dielectric-dependent PBE0 predicts that amorphous Ti0.8La0.2O1.9 on GaN (remark: a learned potential made the glass) has a theoretical insulator band gap of 4.832 eV. dielectric-dependent PBE0 gives amorphous Si1O1.45N0.36 on InGaSb2 (remark: a learned potential made the glass; this method failed its lab check) a theoretical insulator band gap of 7.395 eV. dielectric-dependent PBE0 gives amorphous B0.6Al0.4O0.91N0.39 on 4H-SiC (remark: a learned potential made the glass) a theoretical insulator band gap of 6.550 eV. dielectric-dependent PBE0 predicts that amorphous Ho0.6Hf0.4O1.7 on GaN (remark: a learned potential made the glass; 4f levels left out) has a theoretical insulator band gap of 6.016 eV. dielectric-dependent PBE0 gives an a-P₀.₈Sc₀.₂O₂.₃/InP gate stack (remark: a learned potential made the glass; this method failed its lab check) a theoretical insulator band gap of 8.855 eV. dielectric-dependent PBE0 predicts that an a-Si₀.₉Ti₀.₁O₁.₇₁N₀.₁₉/4H-SiC gate stack (remark: a learned potential made the glass) has a theoretical insulator band gap of 7.402 eV. dielectric-dependent PBE0 predicts that an a-P₀.₈Hf₀.₂O₂.₄/InSb gate stack (remark: a learned potential made the glass; this method failed its lab check) has a theoretical insulator band gap of 9.094 eV. dielectric-dependent PBE0 gives amorphous Zr0.9Ti0.1O2 on 4H-SiC (remark: a learned potential made the glass) a theoretical insulator band gap of 5.527 eV. dielectric-dependent PBE0 predicts that an a-Ga₀.₇Ti₀.₃O₁.₆₅/InGaAs₂ gate stack (remark: a learned potential made the glass; this method failed its lab check) has a theoretical insulator band gap of 5.224 eV. dielectric-dependent PBE0 gives amorphous Zn0.6Ti0.4O1.02N0.25 on 4H-SiC (remark: a learned potential made the glass) a theoretical insulator band gap of 3.986 eV. dielectric-dependent PBE0 gives amorphous Dy0.9Si0.1O1.55 on 4H-SiC (remark: a learned potential made the glass; 4f levels left out) a theoretical insulator band gap of 5.625 eV. dielectric-dependent PBE0 predicts that an a-Zr₀.₉Hf₀.₁O₁.₇₁N₀.₁₉/AlGaAs₂ gate stack (remark: a learned potential made the glass; this method failed its lab check) has a theoretical insulator band gap of 4.720 eV. dielectric-dependent PBE0 gives an a-Si₀.₇B₀.₃O₁.₈₅/monolayer WSe₂ gate stack (remark: a learned potential made the glass; this method failed its lab check) a theoretical insulator band gap of 10.275 eV. dielectric-dependent PBE0 gives an a-Al₀.₈Sc₀.₂O₁.₅/Ge gate stack (remark: a learned potential made the glass; this method failed its lab check) a theoretical insulator band gap of 6.982 eV. dielectric-dependent PBE0 predicts that an a-Al₀.₆Dy₀.₄O₁.₅/4H-SiC gate stack (remark: a learned potential made the glass; 4f levels left out) has a theoretical insulator band gap of 6.526 eV. dielectric-dependent PBE0 predicts that an a-Dy₀.₈Al₀.₂O₁.₀₉N₀.₂₇/InGaAs₂ gate stack (remark: a learned potential made the glass; this method failed its lab check; 4f levels left out) has a theoretical insulator band gap of 4.056 eV. dielectric-dependent PBE0 gives an a-MgSrO₂/4H-SiC gate stack (remark: a learned potential made the glass) a theoretical insulator band gap of 4.921 eV. dielectric-dependent PBE0 predicts that an a-La₀.₅Tb₀.₅O₁.₀₉N₀.₂₇/Si gate stack (remark: a learned potential made the glass; this method failed its lab check; 4f levels left out) has a theoretical insulator band gap of 3.416 eV. dielectric-dependent PBE0 predicts that an a-Sc₀.₉Ta₀.₁O₁.₃₇N₀.₁₅/monolayer WSe₂ gate stack (remark: a learned potential made the glass; this method failed its lab check) has a theoretical insulator band gap of 4.843 eV. dielectric-dependent PBE0 gives an a-La₀.₇Ti₀.₃ON₀.₄₃/GaN gate stack (remark: a learned potential made the glass) a theoretical insulator band gap of 3.603 eV. dielectric-dependent PBE0 gives an a-Si₀.₆Al₀.₄O₁.₅₄N₀.₁₇/4H-SiC gate stack (remark: a learned potential made the glass) a theoretical insulator band gap of 7.857 eV. dielectric-dependent PBE0 predicts that amorphous Ga2Ti2O7 on monolayer WS2 (remark: a learned potential made the glass; this method failed its lab check) has a theoretical insulator band gap of 5.362 eV. dielectric-dependent PBE0 gives amorphous Si0.5Zr0.5O1.45N0.36 on InAs (remark: a learned potential made the glass; this method failed its lab check) a theoretical insulator band gap of 5.755 eV. dielectric-dependent PBE0 gives an a-Al₀.₈Lu₀.₂O₁.₅/4H-SiC gate stack (remark: a learned potential made the glass) a theoretical insulator band gap of 6.895 eV. dielectric-dependent PBE0 predicts that an a-Sc₀.₉Hf₀.₁O₁.₅₅/Si gate stack (remark: a learned potential made the glass; this method failed its lab check) has a theoretical insulator band gap of 5.847 eV. dielectric-dependent PBE0 predicts that amorphous Ta0.7Sc0.3O2.2 on GaN (remark: a learned potential made the glass) has a theoretical insulator band gap of 5.829 eV. dielectric-dependent PBE0 gives amorphous Sn0.7Al0.3O1.85 on Si (remark: a learned potential made the glass; this method failed its lab check) a theoretical insulator band gap of 3.742 eV. dielectric-dependent PBE0 predicts that an a-Nd₀.₆Ta₀.₄O₁.₁₆N₀.₅/GaN gate stack (remark: a learned potential made the glass; 4f levels left out) has a theoretical insulator band gap of 4.185 eV. dielectric-dependent PBE0 gives an a-TiO₁.₇₁N₀.₁₉/GaN gate stack (remark: a learned potential made the glass) a theoretical insulator band gap of 3.912 eV. dielectric-dependent PBE0 predicts that an a-Si₀.₅Sm₀.₅O₁.₂₇N₀.₃₂/Si₃Ge gate stack (remark: a learned potential made the glass; this method failed its lab check; 4f levels left out) has a theoretical insulator band gap of 5.434 eV. dielectric-dependent PBE0 predicts that an a-Si₃N₄/SiGe₃ gate stack (remark: a learned potential made the glass; this method failed its lab check) has a theoretical insulator band gap of 4.655 eV. dielectric-dependent PBE0 gives amorphous Nb0.8Si0.2O2.4 on Si (remark: a learned potential made the glass; this method failed its lab check) a theoretical insulator band gap of 5.695 eV.